{"compound": "thermal-mode ALD of Al3Ti, step 1 TiF4, step 2 Al(C2H5)3, on the Al-terminated Al3Ti(110) growth surface", "system": "doses: 10 Pa for 2 s then 100 Pa for 10 s, with 5 s purges", "method": "a mean-field microkinetic model on rev-vdW-DF2 (worse than guessing on published processes)", "remark": "this model missed its lab check; saturation is unsure, as dense layers rebuild the surface; no growth of Al3Ti, with solid TiC favoured; that may be false, as this functional puts deposition too far uphill; not yet steady; a gap in growth may be false, as a full layer can jam in the model", "net Al growth per cycle (200 °C) [atoms/nm²]": -0.020, "net Ti growth per cycle (200 °C) [atoms/nm²]": 0.048}
{"compound": "thermal ALD of RhAl on Al/Rh-terminated RhAl(110) from RhCl3, then AlH3(N(CH3)3)", "system": "doses: 10 Pa for 2 s then 100 Pa for 10 s, with 5 s purges", "method": "a mean-field microkinetic model on r²SCAN+rVV10//rev-vdW-DF2 (worse than guessing on published processes)", "remark": "this model missed its lab check; growth from the precursor alone may be false; saturation is unsure, as dense layers rebuild the surface; unlimited, CVD-like growth from an endless supply of gas, off the film's composition, with solid C favoured; the co-reactant alone keeps depositing its own metal", "net Al growth per cycle (400 °C) [atoms/nm²]": 470000, "net Rh growth per cycle (400 °C) [atoms/nm²]": 180}
{"compound": "thermal ALD of Al3Sc on Al/Sc-terminated Al3Sc(111) from Sc(MeCp)3, then AlH3(N(CH3)3)", "system": "doses: 10 Pa for 2 s then 100 Pa for 10 s, with 5 s purges", "method": "a mean-field microkinetic model on rev-vdW-DF2 (worse than guessing on published processes)", "remark": "this model missed its lab check; growth from the precursor alone may be false; the precursor already loosens a ligand as it lands; the model has no sink for the precursor's carbon, so any that stays limits growth; saturation is unsure, as dense layers rebuild the surface; the cycles deposit an excess of the co-reactant's metal, with solid Al4C3 favoured", "net Al growth per cycle (300 °C) [atoms/nm²]": 1.2e+07, "net Sc growth per cycle (300 °C) [atoms/nm²]": 0.00}
{"compound": "thermal ALD cycle TaF5 → Al(N(CH3)2)3 → H2 for Al3Ta on the Al-terminated (110) face of Al3Ta", "system": "doses: 10 Pa for 2 s then 100 Pa for 10 s then 100 Pa for 10 s, with 5 s purges", "method": "a mean-field microkinetic model on optB88-vdW//rev-vdW-DF2 (worse than guessing on published processes)", "remark": "this model missed its lab check; saturation is unsure, as dense layers rebuild the surface; no growth of Al3Ta, with solid AlF3 favoured; that may be false, as this functional puts deposition too far uphill", "net Al growth per cycle (200 °C) [atoms/nm²]": 0.00, "net Ta growth per cycle (200 °C) [atoms/nm²]": 0.00}
{"compound": "CoAl thermal ALD on Al/Co-terminated CoAl(110) using Co2(CO)8 followed by AlH3(N(CH3)3)", "system": "doses: 10 Pa for 2 s then 100 Pa for 10 s, with 5 s purges", "method": "a mean-field microkinetic model on optB88-vdW//rev-vdW-DF2 (worse than guessing on published processes)", "remark": "this model missed its lab check; growth from the precursor alone may be false; the model has no sink for the precursor's carbon, so any that stays limits growth; unlimited, CVD-like growth from an endless supply of gas, off the film's composition, with solid C favoured; the co-reactant alone keeps depositing its own metal", "net Al growth per cycle (200 °C) [atoms/nm²]": 220000, "net Co growth per cycle (200 °C) [atoms/nm²]": 13000, "net Al growth per cycle (300 °C) [atoms/nm²]": 5.8e+06, "net Co growth per cycle (300 °C) [atoms/nm²]": 170000, "net Al growth per cycle (400 °C) [atoms/nm²]": 1.1e+07, "net Co growth per cycle (400 °C) [atoms/nm²]": 160000}
{"compound": "thermal ALD of IrAl on Al/Ir-terminated IrAl(110) from Ir(EtCp)(cod), then Al(CH3)3, then H2", "system": "doses: 10 Pa for 2 s then 100 Pa for 10 s then 100 Pa for 10 s, with 5 s purges, cod: 1,5-cyclooctadiene", "method": "a mean-field microkinetic model on optB88-vdW//rev-vdW-DF2 (worse than guessing on published processes)", "remark": "this model missed its lab check; the model has no sink for the precursor's carbon, so any that stays limits growth; no growth of IrAl, with solid C favoured; that may be false, as this functional puts deposition too far uphill", "net Al growth per cycle (100 °C) [atoms/nm²]": 0.00, "net Ir growth per cycle (100 °C) [atoms/nm²]": 0.00}
{"compound": "thermal ALD of TiAl on Al-terminated γ-TiAl(110) from Ti(N(CH3)2)4, then AlH(CH3)2", "system": "doses: 10 Pa for 2 s then 100 Pa for 10 s, with 5 s purges", "method": "a mean-field microkinetic model on rev-vdW-DF2 (worse than guessing on published processes)", "remark": "this model missed its lab check; the model has no sink for the precursor's carbon, so any that stays limits growth; some by-products' volatility is assumed; saturation is unsure, as dense layers rebuild the surface; the cycles deposit an excess of the co-reactant's metal, with solid AlN favoured; the co-reactant alone keeps depositing its own metal", "net Al growth per cycle (300 °C) [atoms/nm²]": 7.4, "net Ti growth per cycle (300 °C) [atoms/nm²]": 0.12, "net Al growth per cycle (400 °C) [atoms/nm²]": 150, "net Ti growth per cycle (400 °C) [atoms/nm²]": 0.0072}
{"compound": "thermal ALD of RuAl on Al-terminated RuAl(100) from Ru(acac)3, then Al(CH3CH(CH2)CH3)3", "system": "doses: 10 Pa for 2 s then 100 Pa for 10 s, with 5 s purges, acac: acetylacetonate", "method": "a mean-field microkinetic model on RPBE//rev-vdW-DF2 (worse than guessing on published processes)", "remark": "this model missed its lab check; the model has no sink for the precursor's carbon, so any that stays limits growth; saturation is unsure, as dense layers rebuild the surface; no growth of RuAl, with solid C favoured; that may be false, as this functional puts deposition too far uphill", "net Al growth per cycle (100 °C) [atoms/nm²]": 0.00, "net Ru growth per cycle (100 °C) [atoms/nm²]": 0.00, "net Al growth per cycle (200 °C) [atoms/nm²]": 0.00, "net Ru growth per cycle (200 °C) [atoms/nm²]": 0.00}
{"compound": "Ni(PF3)4/Al(N(CH3)2)3/H2 thermal ALD process for NiAl on Al/Ni-terminated NiAl(110)", "system": "doses: 10 Pa for 2 s then 100 Pa for 10 s then 100 Pa for 10 s, with 5 s purges", "method": "a mean-field microkinetic model on optB88-vdW//rev-vdW-DF2 (worse than guessing on published processes)", "remark": "this model missed its lab check; the cycles deposit an excess of the co-reactant's metal, with solid AlN favoured", "net Al growth per cycle (300 °C) [atoms/nm²]": 12, "net Ni growth per cycle (300 °C) [atoms/nm²]": 0.00}
{"compound": "thermal ALD of CuAl2 on Al-terminated θ-CuAl2(001) from Cu(P(CH3)3)Cp, then Al(N(CH3)2)3, then H2", "system": "doses: 10 Pa for 2 s then 100 Pa for 10 s then 100 Pa for 10 s, with 5 s purges", "method": "a mean-field microkinetic model on optB88-vdW//rev-vdW-DF2 (worse than guessing on published processes)", "remark": "this model missed its lab check; the precursor already loosens a ligand as it lands; the model has no sink for the precursor's carbon, so any that stays limits growth; saturation is unsure, as dense layers rebuild the surface; self-limited growth, off the film's composition, with solid C favoured", "net Al growth per cycle (400 °C) [atoms/nm²]": 0.00, "net Cu growth per cycle (400 °C) [atoms/nm²]": 1.3}